First-principles data

formula	symmetry	case	method	remark	result
a-GaZnO (Ga:Zn = 2:1)	-	O atom (neighbours Ga at 1.81 Å (which has 4 O), Ga at 1.87 Å (4 O), Zn at 2.05 Å (5 O); 3.09 Å from the defect) at an O vacancy holding one H (charge +1; as H on metal; the missing O was bonded to 3 Ga; nearest metals Ga at 1.7 Å, Ga at 2.1 Å, Ga at 3.0 Å, Ga at 3.0 Å and Zn at 3.1 Å)	HSE06 on r2SCAN geometries	such values missed their lab check; a learned potential made the glass	C_Q(¹⁷O) 5.30 MHz; electric-field-gradient (EFG) asymmetry η 0.58
H interstitial at Si₃N₄/polar GaN interfaces	-	3.7 Å from interface 1 on the GaN side, Ga-polar GaN(0001)/Si₃N₄, bound to 1 N in the +1 charge state and 2 Ga in the -1 state	HSE06	one site in one model; a metastable level; the H stays a proton, with its electrons on the stack's own atoms; its depth differs with its charge; this method missed its lab check; includes rebonding	defect transition level above the valence band of GaN for charge -1 → 0, without lattice relaxation after the transition 1.07 eV; reorganisation energy released in charge state 0 after vertical charge transition from -1 1.32 eV; mass-weighted structural difference between the equilibrium geometries in charge states 0 and -1 6.0 amu^½ Å
clean wurtzite ZnO(10-10)	-	C atom (in C9H17N2Zr; bonded to 3 H and N; one of 4 alike) of the adsorbed product of the step ZrCp(NMe2)3 → Zr(C5H5)(NMe2)2* + NMe2*, surface concentration Γ = 0.75 nm⁻²	PBEsol ΔSCF on r2SCAN+rVV10 geometries	its lab check passed, but had no case like this; the product may have lower forms	BE(C 1s) relative to E_vac of the surface prior to adsorption (single-line experimental calibration) 290.65 eV
TiN	Fm-3m	ordered alloy formed by replacing 1 out of every 8 N atoms with O, neutral Ti8N7O cell of symmetry Fm-3m, in tension along [100], other stresses relaxed	r2SCAN	-	Cauchy stress at 1% tensile strain 4.97 GPa; Cauchy stress at 2.5% tensile strain 11.3 GPa; Cauchy stress at 5% tensile strain 19.1 GPa; Cauchy stress at 7.5% tensile strain 24.7 GPa; Cauchy stress at 10% tensile strain 28.3 GPa; Cauchy stress at 11.2% tensile strain 29.3 GPa
hydroxylated (001) surface of anatase TiO₂ with 4.7 terminal OH groups per nm²	-	Si atom (bonded to H and 3 Cl, and to O of the surface) of intact adsorbed SiHCl3, surface concentration Γ = 0.78 nm⁻²	r2SCAN ΔSCF on r2SCAN+rVV10 geometries	not checked against measurements; the real surface's full reconstruction is left out	ΔBE(Si 2p3/2) vs. Si bonded to H and 3 Cl in SiHCl₃(g) -1.45 eV; Si 2p3/2 initial-state CLS relative to the Si bonded to H and 3 Cl in the free SiHCl₃ molecule -0.07 eV; screening contribution to the Si 2p3/2 CLS with respect to Si bonded to H and 3 Cl in SiHCl₃(g) -1.38 eV
zinc-blende SiGe	F-43m	vacancy of Ge next to interstitial O, an ordered alloy, net spin 1 μB at charge -1 and 0 μB at charge -2	DD-r2SCAN + one-dimensional multiphonon theory with HSE06 coupling	the same atoms are lower as another defect; such values missed their lab check badly, and real capture can be far faster	direct MPE electron capture cross section at 300 K (initial charge -1) 1.5e-16 cm²
Ti/Mo(110) (single adatom, 1.5% biaxial compression)	-	-	PBEsol	not checked against measurements	ΔE_hop, easy direction 0.305 eV
PtSi	Pnma	MnP-type, b < a < c, (010)[001] shear, all other stress components relaxed	RPBE	in r2SCAN the structure is unstable, or nearly so, even before it's strained	Cauchy shear stress at 17.5% shear strain 8.33 GPa; Cauchy shear stress at 18.4% shear strain 8.20 GPa; Cauchy shear stress at 19.2% shear strain 7.83 GPa; Cauchy shear stress at 21% shear strain 6.85 GPa
monolayer Ga₂SSe₂ in the α-In₂Se₃ structure with atomic sequence Se–Ga–S–Ga–Se from bottom to top	-	lowest form kept from a search in a 1×1 cell, on the polar form's lattice, space group Amm2	r2SCAN+rVV10	not checked against measurements; only roughly relaxed, and may have returned to the polar or another known form	energy difference ΔE with respect to the polar phase 10.00 meV per 5-atom cell; magnitude of the electrostatic potential step across it 0.00 V; thickness measured from the bottom atomic plane to the top atomic plane 6.31 angstrom
In2O3 (Ia-3) with Lu on 1.56% of the In sites (4.8×10²⁰ cm⁻³)	-	periodic array of neutral dopants, site beside 6 O, at the undoped r2SCAN lattice, site symmetry 2, no spin-orbit coupling	r2SCAN	not checked against measurements; another form is close in energy, and other methods may prefer it	ΔEV on doping (host-core aligned) -0.005 eV; spectral weight PKm(k) of the valence band edge state 98 %; percentage contribution of lutetium to the valence band maximum (VBM) 0.1 %; shift of the conduction band minimum on doping, referenced to the host atomic cores 0.042 eV; Bloch character retained by the conduction band edge 99 %; Lu share of the CB edge 0.5 %
a free-standing (01-11) film of 6 cation layers cut from hexagonal (P-3m1) La2O3	-	indexed on a 3.9 × 3.9 × 6.1 Å cell, 2×1 cell, with 1 × (O replaced by 2 Cl) on each face per 55 Å² cell	LDA on r2SCAN+rVV10 geometries	not checked against measurements	γ_surf (mean of both faces, relative to the crystal and free HCl and H2O at 0 K) 0.0 J/m^2; energy relative to the bulk hexagonal (P-3m1) phase and free HCl and H2O at 0 K -13.3 meV per cation; total-energy change per oxygen atom of the bare film replaced by 2 Cl, with uptake of HCl and release of H₂O (exothermic if negative) -3.081 eV; abs. face-to-face vacuum-level offset 0.00 eV
monoclinic HfO₂	-	calcium substitutional on hafnium, charge -1, spin 1/2, about C1 symmetry, nucleus: O with 2 Hf at 1.96 to 2.04 Å and 1 Ca at 2.20 Å, 2.93 Å from the atom with the most spin	PBEsol on HSE06 geometries	this charge is never the stable one	¹⁷O A_iso -4.03 MHz; electron–nuclear dipolar coupling constant T for ¹⁷O (A∥ = A_iso + 2T) -6.46 MHz; ¹⁷O CQ 1.68 MHz; Voronoi spin population of the atom 0.041 electrons
cubic Y₂O₃	-	defect pair of a silicon substitutional on yttrium and a nitrogen substitutional on oxygen, q = -2, point group C1	r2SCAN	-	Si–N bond length at the defect 1.714 angstrom; net integrated spin magnetization 0 μ_B
second intermediate in the aqueous cleavage of the Hf-O bond of Hf(OSiH3)2(OH)-OSiH3 (a cluster model of a silicate of Hf) by F⁻	-	3 further explicit waters, etchant at 1 mol/L, a path on which the metal first binds the new group; at this point: with the bond whole and a new group other than water on the metal	ωB97M-V/SMD//B3LYP-D4	-	Hf(central)–O(leaving) Wiberg index 0.29; IAO-derived charge of the hafnium center 1.69 e; leaving-oxygen IAO charge -0.85 e; WBI(Hf–F, new bond) 0.58
a-InGaO (In:Ga = 2:1)	-	In atom (bonded to 6 O; 3.94 Å from the defect) at an O vacancy holding two H (charge +2; as one H on metal and a hydroxyl; the missing O was bonded to 2 In and 2 Ga; nearest metals Ga at 1.9 Å, In at 2.2 Å, In at 2.3 Å, Ga at 3.3 Å and Ga at 3.5 Å)	LAK on r2SCAN geometries	such values missed their lab check, which had only other elements; a learned potential made the glass	¹¹⁵In quadrupole coupling C_Q (eQV_zz/h) 301 MHz
In-Ga-Zn oxide (amorphous, 2:1:1 metal atomic ratio)	-	O atom (bonded to 1 Ga and 2 Zn; to 1 Ga and 3 Zn without the defect; 3.34 Å from the defect) at an O vacancy (charge +2; the missing O was bonded to 1 In, 2 Ga and 1 Zn; nearest metals Ga at 2.1 Å, Ga at 2.3 Å, In at 2.7 Å, Ga at 3.0 Å and Zn at 3.0 Å)	r2SCAN	such values missed their lab check; a learned potential made the glass; includes a lasting rearrangement of the glass	C_Q(¹⁷O) 5.49 MHz; electric-field-gradient (EFG) asymmetry η 0.44